1. zinc metastannate (ZnSnO$_{3}$) [Pnc2]: DFT-LDA m$_{e}$* 0.18 mₑ
2. Ca$_{2}$ZrO$_{4}$ [Pbam]: WC m$_{e}$* 0.91 mₑ
3. Cd$_{3}$Zn$_{2}$Te$_{3}$Se$_{2}$ [Cm]: r2SCAN meta-GGA m$_{e}$* 0.10 mₑ
4. TiSiO4 [I41md]: SCAN m$_{e}$* 2.18 mₑ
5. K$_{2}$MgSnTe$_{4}$ [I$\bar{4}$2m]: r2SCAN meta-GGA m$_{e}$* 0.40 mₑ
6. Li$_{4}$MgZnCd$_{2}$As$_{4}$ [I$\bar{4}$2m]: HSEsol m$_{e}$* 0.10 mₑ
7. Ba6Au3SbAs2 [Immm]: DFT (PBEsol) (remark: doubtful) m$_{e}$* 0.12 mₑ
8. NaCd2InS4 [I-42m]: HSE06 hybrid DFT m$_{e}$* 0.21 mₑ